{"formula": "Ag₅Au₄In₄Ni₃", "sg": "P4̄3m, No. 215", "xc": "r2SCAN meta-GGA", "volume [Å3/atom]": 16.9}
{"formula": "GeSi₅", "sg": "P6̄m2, No. 187", "case": "neutral oxygen interstitial (Oᵢ), 48-atom cell, Si-rich", "xc": "WC", "remark": "doubtful: it includes the strain energy of another functional's geometry", "defect formation energy [eV]": -2.61}
{"formula": "MoSe₂Te₂V", "sg": "P6̄m2, No. 187", "case": "tantalum substituting for vanadium (Ta_V), 1 in 4", "xc": "r²SCAN+D3(BJ)", "electronic density of states near the Fermi level (within about 0.4 eV) [states/eV per atom]": 0.400, "degree of spin polarisation around E_F [%]": 7.43, "net spin magnetisation per cell [Bohr magnetons]": 4.114, "highest spin moment of any atom [Bohr magnetons]": 1.408}
{"formula": "Ge₄LaNi₆", "sg": "P6̄m2, No. 187", "case": "indium substituting for germanium (In_Ge) (9-fold site), 1 in 12", "xc": "r2SCAN meta-GGA", "cell parameter a [Å]": 6.819, "cell length c [Å]": 3.892, "⟨d⟩ from the doped site to its 9 NNs [Å]": 2.575, "ΔV/V (per-atom volumes) [%]": 1.872}
{"formula": "AlCuMg₁₄", "sg": "P6̄m2, No. 187", "case": "neutral aluminum-on-magnesium antisite (Al_Mg) (next to 2 Cu and 10 Mg), 48-atom cell, from the pure elements", "xc": "DFT-LDA", "remark": "doubtful: it includes the strain energy of another functional's geometry", "defect formation energy [eV]": -0.05}
{"formula": "Mo₃Nb₃Si₂", "sg": "R32, No. 155", "xc": "TASK", "electronic density of states near the Fermi level (within about 0.4 eV) [states/eV per atom]": 0.387}
{"formula": "C₂Ce", "case": "thin (110)-oriented layer, about 10 Å thick, with Ca for the outermost Ce", "xc": "r2SCAN meta-GGA", "magnetic moment per atom [μB per atom]": 0.14}
{"formula": "BaRh2In", "case": "(10-10) film, about 12 Å thick (on the ordered crystal's own axes)", "xc": "DFT (PBEsol)", "electronic density of states near the Fermi level (within about 0.2 eV) [states/eV per atom]": 0.704}
{"formula": "Cd₃S₂Se₂Zn", "sg": "Cmm2, No. 35", "case": "neutral cadmium-on-zinc antisite (Cd_Zn), 32-atom cell", "xc": "DFT (PBEsol)", "theoretical widest band gap in the vicinity of the Fermi level [eV]": 0.812, "theoretical energy gap between occupied and unoccupied states [eV]": 0.812}
{"formula": "CuO₄S", "sg": "P4̄2c, No. 112", "case": "chlorine substituting for oxygen (Cl_O), 1 in 16", "xc": "DFT-LDA", "remark": "doubtful: it includes the strain energy of another functional's geometry", "substitution energy E_sub [eV]": 0.82}
{"formula": "Nb₅Ta₇", "sg": "Cmmm, No. 65", "case": "zirconium substituting for niobium (Zr_Nb) (site 3 of 3), 1 in 10", "xc": "DFT (PBEsol)", "electronic density of states near the Fermi level (within about 0.4 eV) [states/eV per atom]": 1.367}
{"formula": "CaMgP₂Sr (1 1 0) surface", "sg": "Cmc2₁, No. 36", "case": "8.2 Å film", "xc": "HSE06 hybrid DFT", "IP [eV]": 3.40}
{"formula": "Y2ScGa6", "sg": "P6/mmm", "case": "(10-10) surface, 12.7 Å film", "xc": "r2SCAN meta-GGA", "electronic density of states near the Fermi level (within about 0.2 eV) [states/eV per atom]": 0.473}
{"formula": "AsCa₂Rh₃", "sg": "R3̄m, No. 166", "case": "neutral boron interstitial (Bᵢ), 24-atom cell", "xc": "AM05", "electronic density of states near the Fermi level (within about 0.4 eV) [states/eV per atom]": 0.515}
{"formula": "CuRuZn₂", "case": "thin (110)-oriented layer, about 8 Å thick, with Pd for the outermost Cu", "xc": "r2SCAN meta-GGA", "electronic density of states near the Fermi level (within about 0.2 eV) [states/eV per atom]": 0.816}
{"formula": "MoS₃SeV", "sg": "Pmm2, No. 25", "case": "bismuth substituting for sulfur (Bi_S) (site 2 of 3), 1 in 12", "xc": "rVV10", "electronic density of states near the Fermi level (within about 0.4 eV) [states/eV per atom]": 0.585}
{"formula": "Al₂LiPd₆Pt₃", "sg": "C2/m, No. 12", "xc": "PET-OMAD-S (machine-learned potential)", "transverse wave speed c_T in a polycrystalline solid [km s⁻¹]": 2.221, "Θ_D (elastic) [K]": 307.1}
{"formula": "ZrTi3Sb2P2", "sg": "P3m1", "case": "neutral Zr-on-Sb antisite (next to 3 Ti and 3 Zr), 32-atom cell, from the pure elements", "xc": "MACE-MPA-0 (machine-learned potential)", "defect formation energy [eV]": 2.70}
{"formula": "MgBi4O8", "sg": "P-1", "xc": "r2SCAN meta-GGA", "cell parameter a [Å]": 6.262, "cell parameter along the b axis [Å]": 6.270, "cell length c [Å]": 6.453}
{"formula": "MgO₃Ti (1 0 0) surface", "sg": "P1̄, No. 2", "case": "5.0 Å film", "xc": "r²SCAN+rVV10", "surface energy [J/m2]": 0.90}
{"formula": "AgBa₂In₇", "sg": "P4̄m2, No. 115", "case": "neutral indium vacancy defect (Vac_In) (site 4 of 5), 30-atom cell", "xc": "r2SCAN meta-GGA", "displacement d_max of the most displaced host atom [Å]": 2.425}
{"formula": "PdTi₂V", "sg": "Ama2, No. 40", "xc": "HSE06 hybrid DFT", "theoretical bandgap energy [eV]": 0.00}
{"formula": "As₈P₃SbTa₆", "sg": "Cm, No. 8", "case": "middle pair", "xc": "r²SCAN+SOC", "remark": "doubtful: it includes the strain energy of another functional's geometry", "defect pairing energy (negative when pairing is favourable) [eV]": -0.123}
{"formula": "CoGe₂Nb", "sg": "P4/nmm, No. 129", "xc": "r²SCAN+rVV10", "electronic density of states near the Fermi level (within about 0.2 eV) [states/eV per atom]": 0.479}
{"formula": "Sc2CrF8", "sg": "C2/m", "xc": "PBEsol+U", "remark": "doubtful", "average electron effective mass [m_e]": 2.21}
{"formula": "SrCaO2", "sg": "I41/amd", "xc": "SCAN", "theoretical bandgap energy [eV]": 3.97}
{"formula": "BGaNP", "case": "indium substituting for gallium (In_Ga) in a sheet, 1 in 8", "xc": "DFT-LDA", "remark": "doubtful: it includes the strain energy of another functional's geometry", "substitution energy E_sub [eV]": 0.98}
{"formula": "Ga₅Pd₂Sr", "sg": "Immm, No. 71", "case": "barium substituting for strontium (Ba_Sr), 1 in 4", "xc": "DFT (PBEsol)", "electronic density of states near the Fermi level (within about 0.4 eV) [states/eV per atom]": 0.322}
{"formula": "β-MgMoO₄", "case": "tungsten substituting for molybdenum (W_Mo) (site 2 of 2), 1 in 4", "xc": "DFT (PBEsol)", "substitution energy E_sub [eV]": -0.60}
{"formula": "ClIO₂Pu₂", "sg": "P4mm, No. 99", "xc": "r2SCAN meta-GGA", "remark": "doubtful: the cell isn't fully relaxed", "electronic density of states near the Fermi level (within about 0.4 eV) [states/eV per atom]": 1.107, "degree of spin polarisation around E_F [%]": 100, "highest spin moment of any atom [Bohr magnetons]": 4.431, "ΔE_mix vs. P4/nmm PuOCl and P4/nmm PuOI [meV atom⁻¹]": 48.09}
{"formula": "K₄Sb₂Zn", "sg": "R3̄m, No. 166", "xc": "HSE12", "average electron effective mass [m_e]": 0.24}
{"formula": "GaMnPd₂", "sg": "P4/mmm, No. 123", "case": "neutral palladium-on-manganese antisite (Pd_Mn), 32-atom cell, from the pure elements", "xc": "DFT (PBEsol)", "defect formation energy [eV]": -0.80}